DFT results

alpha-Cr, at 8 GPa
functional: PET-OMAD-S (machine-learned potential)
polycrystalline P-wave velocity: 7.253 km/s
polycrystalline transverse sound velocity: 3.592 km/s
Debye temperature from elastic wave velocities: 543.6 K
measured: Cr (Im-3m) at ambient pressure: longitudinal speed of sound = 6608 m/s (293 K), transverse speed of sound = 4000 m/s (polycrystal), Debye temperature = 600 K (calorimetric)

intermetallic TaPd2 in No. 71
functional: r²SCAN+rVV10
density of states within about 0.2 eV of the Fermi energy: 0.559 states/eV per atom
average band velocity magnitude at EF: 5.423 10⁵ m/s

tetragonal rutile SnO2, at 4 GPa
functional: GW (G0W0 from PBE)
calculated energy gap: 2.50 eV
measured: SnO2 (P42/mnm) at ambient pressure: band gap = 3.6 eV (bulk)

potassium silver chloride KAgCl2 in No. 123
functional: PBE+D4
remark: doubtful: the cell and its end members may not have kept one structure
ΔH_mix relative to AgCl (Fm-3m) and KCl (Fm-3m): 85.65 meV per atom